amorphous Ga-Zn oxide (Ga:Zn = 1:5), Zn atom (bonded to 4 O; 3.24 Å from the defect) at an O vacancy holding one H (charge -1; as H on metal; the missing O was bonded to 1 Ga and 3 Zn; nearest metals Ga at 1.7 Å, Zn at 1.8 Å, Zn at 2.3 Å, Zn at 2.6 Å and Zn at 3.1 Å)
functional: r²SCAN
remark: not checked against measurements; a learned potential made the glass; it may ionize in a larger cell; metals trap two of the electrons, and in HSE06 such forms are almost never as stable as charge +1; without the cell's charged background, about 0.2 eV higher per unit of positive charge; with the core hole its sign may differ
Zn 1s binding energy shift in the initial-state approximation, relative to the Zn mean in the pristine film: -0.56 eV
Zn 1s BE shift (initial state only, same atom, defective minus pristine): 0.07 eV

amorphous In-Ga-Zn oxide (In:Ga:Zn = 2:1:2), Zn atom (bonded to 3 O; to 4 O without the defect; 1.68 Å from the defect) at an O vacancy with one H 3.5 Å away (charge -1; as H on metal; the missing O was bonded to 1 In, 1 Ga and 1 Zn; the metals nearest to the vacant site are Zn at 1.7 Å, In at 1.9 Å, In at 2.4 Å, Zn at 3.3 Å and In at 3.4 Å)
functional: r²SCAN
remark: not checked against measurements; a learned potential made the glass; it may ionize in a larger cell; metals trap two of the electrons, and in HSE06 such forms are almost never as stable as charge +1; without the cell's charged background, about 0.2 eV higher per unit of positive charge; with the core hole its sign may differ
Zn 1s binding energy shift in the initial-state approximation, relative to the Zn mean in the pristine film: 0.32 eV
Zn 1s BE shift (initial state only, same atom, defective minus pristine): 0.43 eV

a-Ga-Zn-O (cation ratio Ga:Zn = 1:1), Zn atom (bonded to 4 O; 3.24 Å from the defect) at an O vacancy with one H 2.2 Å away (charge -1; as H on metal; the missing O was bonded to 1 Ga and 3 Zn; the metals nearest to the vacant site are Ga at 1.5 Å, Zn at 1.7 Å, Zn at 1.8 Å, Zn at 2.0 Å and Ga at 3.3 Å)
functional: r²SCAN
remark: not checked against measurements; a learned potential made the glass; metals trap two of the electrons; without the cell's charged background, about 0.2 eV higher per unit of positive charge; with the core hole its sign may differ
Zn 1s binding energy shift in the initial-state approximation, relative to the Zn mean in the pristine film: 0.22 eV
Zn 1s BE shift (initial state only, same atom, defective minus pristine): 0.03 eV

reduced-density amorphous InGaZnO₄ (ρ = 4.75 g cm⁻³), Zn atom (neighbours O at 1.93, 1.96, 2.08 and 2.14 Å; nearest metal In at 3.08 Å; 1.91 Å from the defect) at an O vacancy (charge +2; the missing O was bonded to 1 In, 1 Ga and 2 Zn; nearest metals Zn at 1.9 Å, Ga at 2.2 Å, In at 2.6 Å, Zn at 2.7 Å and Zn at 3.0 Å)
functional: r²SCAN
remark: not checked against measurements; a learned potential made the glass; includes a lasting rearrangement of the glass; without the cell's charged background, about 0.2 eV higher per unit of positive charge; with the core hole its sign may differ
Zn 1s binding energy shift in the initial-state approximation, relative to the Zn mean in the pristine film: 0.17 eV
Zn 1s BE shift (initial state only, same atom, defective minus pristine): 0.59 eV

amorphous mixed oxide of indium, gallium and zinc in the atomic proportions 1:3:6, Zn atom (bonded to 4 O; to 5 O without the defect; 3.51 Å from the defect) at an O vacancy with one H 4.2 Å away (charge -1; as H on metal; the missing O was bonded to 1 Ga and 3 Zn; the metals nearest to the vacant site are Zn at 1.4 Å, Zn at 1.4 Å, Zn at 1.6 Å, Zn at 3.4 Å and Zn at 3.4 Å)
functional: r²SCAN
remark: not checked against measurements; a learned potential made the glass; metals trap two of the electrons, and in HSE06 such forms are almost never as stable as charge +1; without the cell's charged background, about 0.2 eV higher per unit of positive charge; with the core hole its sign may differ
Zn 1s binding energy shift in the initial-state approximation, relative to the Zn mean in the pristine film: 0.15 eV
Zn 1s BE shift (initial state only, same atom, defective minus pristine): 0.13 eV

a-In-Zn-O (cation ratio In:Zn = 1:5), Zn atom (bonded to 4 O; 3.37 Å from the defect) at interstitial H (charge -1; as H on metal; nearest metals In at 1.8 Å, Zn at 1.8 Å, Zn at 2.8 Å, Zn at 2.9 Å and Zn at 3.0 Å)
functional: r²SCAN
remark: not checked against measurements; a learned potential made the glass; usually not the lowest form at this charge; without the cell's charged background, about 0.2 eV higher per unit of positive charge; with the core hole its sign may differ
Zn 1s binding energy shift in the initial-state approximation, relative to the Zn mean in the pristine film: -0.29 eV
Zn 1s BE shift (initial state only, same atom, defective minus pristine): -0.16 eV

a-Ga-Zn-O (cation ratio Ga:Zn = 1:2), Zn atom (with a share of the trapped electrons; neighbours O at 2.01, 2.02, 2.10 and 2.45 Å; nearest metal Zn at 2.61 Å; 1.61 Å from the defect) at an O vacancy (charge 0; the missing O was bonded to 4 Zn; nearest metals Zn at 1.5 Å, Zn at 1.6 Å, Zn at 1.9 Å, Zn at 2.2 Å and Zn at 3.1 Å)
functional: r²SCAN
remark: not checked against measurements; a learned potential made the glass; with the core hole its sign may differ
Zn 1s binding energy shift in the initial-state approximation, relative to the Zn mean in the pristine film: 0.90 eV
Zn 1s BE shift (initial state only, same atom, defective minus pristine): 1.13 eV

a-Ga-Zn-O (cation ratio Ga:Zn = 2:1), Zn atom (bonded to 3 O; to 4 O without the defect; 2.46 Å from the defect) at an O vacancy holding one H (charge +1; as H on metal; the missing O was bonded to 2 Ga and 2 Zn; nearest metals Ga at 1.7 Å, Ga at 2.2 Å, Zn at 2.5 Å, Zn at 2.5 Å and Zn at 2.9 Å)
functional: r²SCAN
remark: not checked against measurements; a learned potential made the glass; without the cell's charged background, about 0.2 eV higher per unit of positive charge; with the core hole its sign may differ
Zn 1s binding energy shift in the initial-state approximation, relative to the Zn mean in the pristine film: 0.52 eV
Zn 1s BE shift (initial state only, same atom, defective minus pristine): 0.57 eV